Q: What does optB88-vdW//r2SCAN+rVV10 give for the reaction O-H* + MoCl5 → O-MoCl4* + HCl at a full inhibitor layer of octylphosphonic acid (bound by OctPO3H2 + OH* → PC8H18O3* + H2O; 4.1 per nm²), less one molecule per cell, on non-crystalline SiO2 with 4.1 surface OH groups per square nanometer (lateral cell area: 1.45 nm²) (remark: not checked against measurements; an unconfirmed saddle; one patch of a glass that a learned potential made; the reference layer relaxed to a lower form; the slab has a lower form)?
A: The transition-state energy (relative to the separated reactants) is 0.32 eV, the activation barrier (from the adsorbed state) is 1.25 eV and the shift of the transition-state energy by the inhibitor (inhibited less uninhibited surface, each at its best site) is 0.95 eV.